Computed values

| formula | case | method | remark | zero-point correction to the activation energy of diffusion [eV] |
|---|---|---|---|---|
| an extra B atom in amorphous Ru50Ta50 | mean over cells | r²SCAN | not checked against measurements; one hop may have a higher saddle; an unconverged hop may be higher; a learned potential made the glass | -0.01 |
| added oxygen atom in amorphous Hf$_{41}$Si$_{11}$N$_{48}$ | avg. across cells | r²SCAN | not checked against measurements; an unconverged hop may be higher; the glass itself settled at a saddle, which makes this unsure; a most stable site has a host atom moved to another place, and a lower one may have been missed; a learned potential made the glass | -0.02 |